First-principles data

Q: What does r²SCAN+rVV10 give for the band of the Si-H stretch of SiH2 bonded to two Si (the higher in wavenumber of 2 such; one mode per cell) at the reacting site before the step H* + H* → H2(g) (with one atom from each of two neighbouring top atoms that aren't dimerised (SiH-H and GeH-H); each site atom also has an outer H) on Si(001)-(2×1):H surface (2.4 nm² cell)?
A: The harmonic frequency is 2199 cm-1, the anharmonic wavenumber estimated from a Morse potential is 2120 cm-1 and the harmonic frequency of the deuterated isotopologue (D replacing H) is 1584 cm-1.

Q: What does r²SCAN give for interstitial F next to interstitial O in 4H-SiC (P63mc) (4H polytype, charge +1, Cs symmetry, local vibrational mode: the only one, mainly a stretch of C-O)?
A: The harmonic vibrational frequency is 1172 cm-1, the harmonic vibrational frequency with ¹⁸O substituted for ¹⁶O at the defect O atom is 1144 cm-1 and the ω_harm (one ¹²C → ¹³C, 1.39 Å from defect O) is 1149 cm-1.

Q: What does GGA-PBEsol give for the band of the in-plane vibration of H bonded to three Ru (the lower in wavenumber of 2 such; one mode per cell) at the reacting site after the step N2H4 → NHNH2* + H* (N2H4 dissociates at a bond to H) on clean (0001) surface of ruthenium (1.0 nm² cell) (remark: such values missed their lab check in r2SCAN+rVV10; the product may have lower forms)?
A: The harmonic frequency is 805 cm-1.

Task: estimate the GGA-PBEsol result for the band of the symmetric Hf-O stretch of O bonded to two Hf (mixed with the skeletal bend at Hf bonded to three Cl and two O; one mode per cell) at the reacting site after the step Hf-O-H* + HfCl4 → Hf-O-HfCl3* + HCl (earlier: HfCl4 binds at O-H and loses Cl as HCl, then H2O replaces the grafted group's Cl with OH, releasing HCl (three times)) on SiO2(101) (α-cristobalite, 4.9 single silanols/nm²) (1.6 nm² cell) (remark: such values missed their lab check in r2SCAN+rVV10; the product may have lower forms; less sure, as it couples to atoms that were held).
Answer: harmonic frequency 617 cm-1

Task: estimate the PBEsol at r²SCAN's lattice result for a Ca dopant on a Ga site complexed with a P dopant on a N site in hexagonal GaN (charge +1, C1 symmetry, local vibrational mode: the 3rd highest of 3, in a phonon gap) (remark: its lab check passed, but had no case like this).
Answer: harmonic vibrational frequency 430 cm-1

Q: What does rev-vdW-DF2 give for the band of the antisymmetric Si-H stretch of SiH3 bonded to Ge (2 modes per cell) at the reacting site after the step SiH4(g) → SiH3* + H* (at two bonded surface atoms (bare Ge and bare Ge)) on (110)-oriented germanium with hydrogen surface termination outside the reaction site (1.4 nm² cell) (remark: the product may have lower forms)?
A: The intensity-weighted centroid of the harmonic frequencies is 2157 cm-1.

Task: estimate the RPBE at r²SCAN's lattice result for a C dopant on an O site complexed with a H interstitial in m-ZrO2 (charge -1, at a 4-fold site of O, C1 symmetry, local vibrational mode: the highest of 2, mainly a stretch of C-H) (remark: the structure may be metastable in r2SCAN).
Answer: harmonic vibrational frequency 2910 cm-1

Q: What does r²SCAN+rVV10 give for a gain peak (mostly the antisymmetric C-H stretch of CH3 bonded to O; the higher in wavenumber of 2 such) in the infrared difference spectrum (after less before, reacting groups only, field normal to the surface, 20 cm-1 line width) of the step N-H* + Hf(MeCp)2Me(OMe) → N-Hf(MeCp)2(OMe)* + CH4 on β-phase Si3N4 (0001) surface with areal densities of 6.0 NH2/nm² and 6.0 NH/nm² (1.5 nm² cell) (remark: such values missed their lab check in r2SCAN+rVV10; the product may have lower forms)?
A: The harmonic frequency is 3033 cm-1.